| compound | theory | remark | substitution energy (W taken from solid W, Ir returned to solid Ir) [eV] | segregation energy (from the like site 3.8 Å deep, negative if this site is favored) [eV] |
|---|---|---|---|---|
| W in place of one Ir atom in the top plane of the Ir(100) surface | rev-vdW-DF2 | this method missed its lab check on pure metals; the real surface reconstructs, unlike this one | -0.29 | 0.66 |